Computed values

compound & space group & functional & result \\
\hline
tetragonal Ag₁₆PbMg₈Si₇Se₃₂ & P4̄2m & HSEsol & magnetization M 0.00 μ_B/atom \\
CsTi20N24 & P-3m1 & r2SCAN & D_calc 4.37 g/cm^3; E_hull (compound itself excluded from the hull) 68 meV/atom; cohesive energy 6.36 eV atom⁻¹; total DOS at the Fermi energy 0.32 per eV per atom \\
monoclinic Bi₂O₅ & C2/c & r²SCAN+rVV10 & calculated band gap E_g 0.00 eV \\
rhombohedral ZnGaPS & R3m & r2SCAN & E_f -0.73 eV atom⁻¹ \\
cubic Li₂RhBi & F4̄3m & r²SCAN+rVV10 & D_calc 8.38 g/cm^3; E_hull (compound itself excluded from the hull) 74 meV/atom; cohesive energy 3.29 eV atom⁻¹; total DOS at the Fermi energy 0.46 per eV per atom \\
trigonal CsLuY₂Zr₂N₆ & P3̄m1 & PBEsol & E_f -1.61 eV atom⁻¹ \\
ScAl7P8 & P3m1 & r²SCAN+rVV10 & D_calc 2.37 g/cm^3; E_hull (compound itself excluded from the hull) 106 meV/atom; cohesive energy 4.43 eV atom⁻¹ \\
trigonal SnTa₂O₆ & P31m & r2SCAN & rigidity modulus 31 GPa; E-modulus 79 GPa \\